(100)-oriented Sc2RuZn4 surface in P4/nmm, tetragonal, 16.7 Å film
functional: PET-OMat-S (machine-learned potential)
surface energy: 1.30 J/m²

MgLaPd2Ga in I-4m2, tetragonal, Si substitutional on Ga (Si_Ga), 1 in 5
functional: hybrid DFT (HSE06)
substitution energy: 0.15 eV

HfNb2Mo in P4/mmm, (110) surface, 4.6 Å film
functional: hybrid DFT (HSE06)
remark: doubtful: it includes the strain energy of another functional's geometry
surface energy: 2.20 J/m²

Fe2AgS3 in P21/c, (010) surface, 9.2 Å film
functional: HISS
net moment: 0.94 μB per atom

(100)-oriented Pt2CuGa surface in I4/mmm, tetragonal, 4.0 Å film
functional: HISS+SOC
remark: doubtful: it includes the strain energy of another functional's geometry
surface energy: 1.84 J/m²

Ti3C2Si in P63/mmc, hexagonal
functional: WC
density of states within about 0.4 eV of the Fermi level: 0.313 states/eV per atom

Mg2CdSe3 in Cc, monoclinic
functional: hybrid DFT (HSE06)
volume: 27.1 Å³ per atom

(100)-oriented Ru2Co3 surface in C2/m, monoclinic, 3.6 Å film
functional: DFT (r2SCAN)
net moment: 2.01 μB per atom

Zr6NiGa2 in P-62m, neutral Ga interstitial, 27-atom cell, from the pure elements
functional: optB88-vdW
remark: doubtful: it includes the strain energy of another functional's geometry
defect formation energy: 0.89 eV

Ti4TaRu3Cu2 in R3m
functional: hybrid DFT (HSE06)
theoretical band gap: 0.00 eV

GdNbO4 in I41/a, (101) surface, 14.2 Å film
functional: DFT (PBEsol)
mean distance to the nearest neighbour: 1.947 Å
distance between the film's outermost nuclei: 13.28 Å
shortest distance between two atoms: 1.825 Å

Hf3Mn2Fe in P4/mmm, tetragonal
functional: SevenNet-l3i5 (machine-learned potential)
lowest optical phonon at the zone centre (negative if imaginary): 52.60 cm⁻¹

Ag2CrO2 in P-3m1, neutral Cr vacancy, 35-atom cell, from the pure elements
functional: r²SCAN+rVV10
remark: doubtful: it includes the strain energy of another functional's geometry
defect formation energy: 5.99 eV

K3NaP2O6F2 in P-3m1, trigonal, neutral K vacancy (V_K) (6-fold site), 28-atom cell, from the pure elements
functional: DFT (r2SCAN)
defect formation energy: 5.58 eV

(010)-oriented AgBi2Se3Cl surface in P21/m, monoclinic, 10.2 Å film
functional: hybrid DFT (HSE06)
ionization potential: 5.58 eV

Cd5Zn2Se3Te4 in R3m, rhombohedral, Sb substitutional on Se (Sb_Se) (site 2 of 3), 1 in 9
functional: r²SCAN+D4
remark: doubtful
net spin moment of the cell: 0.199 μB
largest spin moment on one atom: 0.023 μB